monoclinic K3Sm2DyS6 (space group C2/m) by r2SCAN+rVV10 => energy of formation -2.18 eV/atom
TiNbMoIr (space group F-43m) by r2SCAN => energy of formation -0.58 eV/atom
orthorhombic KBaI2Br (space group Cmcm) by r2SCAN+rVV10 => energy of formation -2.02 eV/atom
Mg3Pd12Ag (space group P4/mmm) by r2SCAN => energy of formation -0.36 eV/atom
tetragonal Rb2HgI2F2 (space group I4/mmm) by r2SCAN+rVV10 => energy of formation -1.81 eV/atom
monoclinic Li3PmTm2Te6 (space group C2/m) by r2SCAN+rVV10 => energy of formation -1.51 eV/atom
orthorhombic Y2ScAl (space group Imm2) by r2SCAN => energy of formation -0.23 eV/atom
triclinic Pd7AgAu4 (space group P-1) by r2SCAN => energy of formation -0.08 eV/atom
tetragonal SrLaMg (space group I4mm) by r2SCAN => energy of formation 0.01 eV/atom
seligmannite PbCuAsS3 by r2SCAN => energy of formation -0.40 eV/atom
trigonal BaHfRuO6 (space group P312) by r2SCAN => energy of formation -2.37 eV/atom
Ti4Rh5Al (space group P4/mmm) by r2SCAN => energy of formation -0.88 eV/atom
rhombohedral CaCdAsH (space group R-3m) by r2SCAN => energy of formation -0.71 eV/atom
monoclinic ordered Cs2Ga2.5Al0.5 (space group C2) by r2SCAN => energy of formation -0.14 eV/atom
orthorhombic Sr3Ni2Ga9 (space group Immm) by r2SCAN => energy of formation -0.43 eV/atom
monoclinic Ca5Ni4 (space group C2/m) by r2SCAN => energy of formation -0.03 eV/atom
orthorhombic HfFeB3 (space group Cmcm) by r2SCAN => energy of formation -0.65 eV/atom
tetragonal Ni9InSn2 (space group P4/mmm) by r2SCAN => energy of formation -0.10 eV/atom
orthorhombic FePd6Al (space group Cmmm) by r2SCAN => energy of formation -0.38 eV/atom
orthorhombic MoCo2Ge3 (space group Pmc21) by r2SCAN => energy of formation -0.03 eV/atom
triclinic BaPdH2Cl8 (space group P-1) by r2SCAN+rVV10 => energy of formation -1.22 eV/atom
monoclinic Ca4Ni5Te3O18 (space group C2/c) by r2SCAN+U => energy of formation -1.84 eV/atom
monoclinic CsRbSnTe2Se (space group C2/m) by r2SCAN+rVV10 => energy of formation -0.91 eV/atom
orthorhombic RbBa2OsO5 (space group Immm) by r2SCAN => energy of formation -2.13 eV/atom
monoclinic K2Cu(SO4)2·6H2O (space group P21/c) by r2SCAN => energy of formation -1.32 eV/atom
tetragonal Sr2MgPt3Si4 (space group P-4m2) by r2SCAN => energy of formation -0.84 eV/atom
monoclinic KNaYF5 (space group C2/c) by r2SCAN => energy of formation -3.67 eV/atom
tetragonal ordered SrZn2In1.5Al0.5 (space group P-4m2) by r2SCAN => energy of formation -0.34 eV/atom
NiRu2Ir3 (space group P21/m) by r2SCAN => energy of formation 0.00 eV/atom
triclinic Cs2CdCr4O14·2H2O (space group P-1) by r2SCAN => energy of formation -1.71 eV/atom
monoclinic ordered Sr1.5Ca3.5Pt2 (space group C2/m) by r2SCAN => energy of formation -0.61 eV/atom
tetragonal Y2RuGa (space group P4/mmm) by r2SCAN => energy of formation -0.53 eV/atom